{"formula": "trigonal Zr2SSe3", "sg": "P-3m1", "xc": "revPBE", "remark": "doubtful: the gap is so narrow that the bands may be crossed or inverted", "calculated lowest direct bandgap [eV]": 0.858}